Q: What does transition-state theory on r²SCAN+rVV10 give for the reaction [C5H15N2Si]* + Ru(tmm)(CO)3 → [C5H15N2Si]Ru(tmm)(CO)2* + CO (Ru(tmm)(CO)3 = tricarbonyl(trimethylenemethane)ruthenium) at a full inhibitor layer of tris(dimethylamino)(methyl)silane (bound by SiMe(NMe2)3 + H* → SiC5H15N2* + C2H7N; 0.7 per nm²) on SiOCH model surface of methylated a-SiO₂ (2.8 Si-CH₃/nm², 1.4 OH/nm²) (1.45 nm² cell, gas at 10 Pa) (remark: not checked against measurements; an unconfirmed saddle; one patch of a glass that a learned potential made; the slab may have a lower form; with estimated vibrations)?
A: The log10 of the net rate per site in s⁻¹, ignoring competing reactions (150 °C) is -18.7, the log10 of the net rate per site in s⁻¹, ignoring competing reactions (250 °C) is -15.2 and the log10 of the net rate per site in s⁻¹, ignoring competing reactions (350 °C) is -12.9.

Q: What does transition-state theory on rev-vdW-DF2//r²SCAN+rVV10 give for the reaction Mo(CO)6 → Mo(CO)5* + CO on amorphous Si₃N₄ slab terminated by F (4.3 per nm²) and NH (4.3 per nm²) (1.16 nm² cell, gas at 10 Pa) (remark: this method missed its lab check on sticking probabilities; its edge-sharing tetrahedra may be unusually reactive; one patch of a glass that a learned potential made; the slab has a lower form)?
A: The log10 of the net rate per site in s⁻¹, ignoring competing reactions (150 °C) is -11.2, the log10 of the net rate per site in s⁻¹, ignoring competing reactions (250 °C) is -9.1, the log10 of the net rate per site in s⁻¹, ignoring competing reactions (350 °C) is -7.6 and the log10 of the net rate per site in s⁻¹, ignoring competing reactions (450 °C) is -6.4.

Q: What does transition-state theory on rev-vdW-DF2//r²SCAN+rVV10 give for the reaction Ru(EtCp)2 → C14H17Ru* + H* (by C-H scission; Ru(EtCp)2 = bis(ethylcyclopentadienyl)ruthenium) at a full inhibitor layer of butylphosphonic acid (bound by BuPO3H2 → PC4H10O3* + ½ H2; 5.9 per nm²) on clean Mo(110) (1.54 nm² cell, gas at 10 Pa) (remark: not checked against measurements; a surface atom is drawn up, over an unknown barrier; an inhibitor lifts off the surface, over an unknown barrier; from a constrained structure, not a true saddle; includes a rearrangement of the surface; its electronic state is in doubt; the final products' energy is unknown; the inhibitors move aside, over an unknown barrier; with estimated vibrations)?
A: The log10 of the net rate per site in s⁻¹, ignoring competing reactions (150 °C) is -103.4, the log10 of the net rate per site in s⁻¹, ignoring competing reactions (250 °C) is -83.9 and the log10 of the net rate per site in s⁻¹, ignoring competing reactions (350 °C) is -70.7.

Q: What does transition-state theory on r²SCAN+rVV10 give for the reaction Ru(tmm)(CO)3 → C7H5O3Ru* + H* (by C-H scission, and then H2O leaves to the gas; Ru(tmm)(CO)3 = tricarbonyl(trimethylenemethane)ruthenium) at a full inhibitor layer of acetic acid (bound by AcOH + OH* → C2H3O2* + H2O; 5.7 per nm²), less one molecule per cell, on OH-covered wurtzite CoO(0001) (5.7 bridging OH/nm²) as a model for the native oxide on Co (1.40 nm² cell, gas at 10 Pa) (remark: not checked against measurements; from a constrained structure, not a true saddle; the highest top is that of the by-product's leaving; the true top may be higher; with estimated vibrations)?
A: The log10 of the net rate per site in s⁻¹, ignoring competing reactions (150 °C) is -16.2, the log10 of the net rate per site in s⁻¹, ignoring competing reactions (250 °C) is -13.2 and the log10 of the net rate per site in s⁻¹, ignoring competing reactions (350 °C) is -11.2.

Task: estimate the transition-state theory on rev-vdW-DF2//r²SCAN+rVV10 result for the reaction [C4H9S]* + Ru(EtCp)(dmpd) → dmpd* + [C4H9S]Ru(EtCp) (Ru(EtCp)(dmpd) = (2,4-dimethylpentadienyl)(ethylcyclopentadienyl)ruthenium) at a full inhibitor layer of butanethiol (bound by BuSH → C4H9S* + ½ H2; 5.7 per nm²) on clean Ru(0001) (1.57 nm² cell, gas at 10 Pa) (remark: not checked against measurements; from a constrained structure, not a true saddle; the final products' energy is unknown; with estimated vibrations).
Answer: log10 of the net rate per site in s⁻¹, ignoring competing reactions (150 °C) -83.2, log10 of the net rate per site in s⁻¹, ignoring competing reactions (250 °C) -67.5 and log10 of the net rate per site in s⁻¹, ignoring competing reactions (350 °C) -56.8

Q: What does transition-state theory on optB88-vdW//r²SCAN+rVV10 give for the reaction [C8H17S]* + HfCl4 → Cl* + [C8H17S]HfCl3 at a full inhibitor layer of 1-octanethiol (bound by OctSH → C8H17S* + ½ H2; 6.1 per nm²), less one molecule per cell, on clean Cu(111) (1.48 nm² cell, gas at 10 Pa) (remark: not checked against measurements; from a constrained structure, not a true saddle; the products lie above the transition state; the separated products may be too high; the top may be a constrained point on the way into the layer; with estimated vibrations)?
A: The log10 of the net rate per site in s⁻¹, ignoring competing reactions (150 °C) is -12.5, the log10 of the net rate per site in s⁻¹, ignoring competing reactions (250 °C) is -9.2 and the log10 of the net rate per site in s⁻¹, ignoring competing reactions (350 °C) is -7.6.

Q: What does transition-state theory on optB88-vdW//r²SCAN+rVV10 give for the reaction Hf(OtBu)4 → Hf(OtBu)3* + OtBu* (Hf(OtBu)4 = tetrakis(tert-butoxo)hafnium) at a full inhibitor layer of butanal (bound by butanal → C4H7O* + ½ H2; 4.0 per nm²), less one molecule per cell, on clean W(110) (1.48 nm² cell, gas at 10 Pa) (remark: not checked against measurements; from a constrained structure, not a true saddle; with estimated vibrations)?
A: The log10 of the net rate per site in s⁻¹, ignoring competing reactions (150 °C) is -28.1, the log10 of the net rate per site in s⁻¹, ignoring competing reactions (250 °C) is -24.1 and the log10 of the net rate per site in s⁻¹, ignoring competing reactions (350 °C) is -21.4.

Q: What does transition-state theory on ωB97M-V//r²SCAN+rVV10 give for the reaction O-H* + HfCl4 → O-HfCl3* + HCl at a full inhibitor layer of trimethoxy(phenyl)silane (bound by SiPh(OMe)3 + H* → SiC8H11O2* + CH4O; 2.5 per nm²) on amorphous HfO2 with 6.7 OH per nm² (1.19 nm² cell, gas at 10 Pa) (remark: not checked against measurements; an unconfirmed saddle; one patch of a glass that a learned potential made; other bonds change too; with estimated vibrations)?
A: The log10 of the net rate per site in s⁻¹, ignoring competing reactions (150 °C) is -4.7, the log10 of the net rate per site in s⁻¹, ignoring competing reactions (250 °C) is -4.1 and the log10 of the net rate per site in s⁻¹, ignoring competing reactions (350 °C) is -3.7.

Task: estimate the transition-state theory on rev-vdW-DF2//r²SCAN+rVV10 result for the reaction Ru(EtCp)2 → Ru(EtCp)* + EtCp* (Ru(EtCp)2 = bis(ethylcyclopentadienyl)ruthenium) on hydroxylated monoclinic ZrO₂(-111) facet bearing 4.5 bridging OH groups per square nanometer (1.33 nm² cell, gas at 10 Pa) (remark: this method missed its lab check on sticking probabilities; the product can fall back, so it assumes a further step that takes 1 s; the saddle may be that of another motion; with estimated vibrations).
Answer: log10 of the net rate per site in s⁻¹, ignoring competing reactions (150 °C) -28.6, log10 of the net rate per site in s⁻¹, ignoring competing reactions (250 °C) -26.0, log10 of the net rate per site in s⁻¹, ignoring competing reactions (350 °C) -24.2 and log10 of the net rate per site in s⁻¹, ignoring competing reactions (450 °C) -22.9

Q: What does transition-state theory on r²SCAN+rVV10 give for the reaction O-H* + Ru(EtCp)(NC4H4) → O-Ru(NC4H4)* + EtCpH (Ru(EtCp)(NC4H4) = (ethylcyclopentadienyl)(pyrrolyl)ruthenium) on amorphous Al2O3 with 7.2 OH per nm² (1.11 nm² cell, gas at 10 Pa) (remark: this method missed its lab check on sticking probabilities; a lower path may exist; an upper limit; one patch of a glass that a learned potential made; the slab has a lower form; with estimated vibrations)?
A: The log10 of the net rate per site in s⁻¹, ignoring competing reactions (150 °C) is -21.9, the log10 of the net rate per site in s⁻¹, ignoring competing reactions (250 °C) is -14.4, the log10 of the net rate per site in s⁻¹, ignoring competing reactions (350 °C) is -9.6 and the log10 of the net rate per site in s⁻¹, ignoring competing reactions (450 °C) is -7.7.

Task: estimate the transition-state theory on rev-vdW-DF2//r²SCAN+rVV10 result for the reaction aniline → C6H6N* + H* (by C-H scission, with the H going to the surface's N) on clean TiN (100) facet (1.16 nm² cell, gas at 10 Pa) (remark: this method missed its lab check on sticking probabilities; the product can fall back, so it assumes a further step that takes 1 s; with estimated vibrations).
Answer: log10 of the net rate per site in s⁻¹, ignoring competing reactions (150 °C) -16.0, log10 of the net rate per site in s⁻¹, ignoring competing reactions (250 °C) -15.5, log10 of the net rate per site in s⁻¹, ignoring competing reactions (350 °C) -15.2 and log10 of the net rate per site in s⁻¹, ignoring competing reactions (450 °C) -15.0

Task: estimate the transition-state theory on HSE06-D3(BJ)//r²SCAN+rVV10 result for the reaction O-H* + HfCl4 → O-HfCl3* + HCl at a full inhibitor layer of acetic acid (bound by AcOH + OH* → C2H3O2* + H2O; 4.1 per nm²), less one molecule per cell, on amorphous MoO3 with 4.1 OH per nm² (a model of molybdenum's native oxide) (1.46 nm² cell, gas at 10 Pa) (remark: not checked against measurements; a structure isn't fully relaxed; from a constrained structure, not a true saddle; one patch of a glass that a learned potential made; the reference layer relaxed to a lower form; the true top may be higher; with estimated vibrations).
Answer: log10 of the net rate per site in s⁻¹, ignoring competing reactions (150 °C) 4.2, log10 of the net rate per site in s⁻¹, ignoring competing reactions (250 °C) 4.1 and log10 of the net rate per site in s⁻¹, ignoring competing reactions (350 °C) 4.1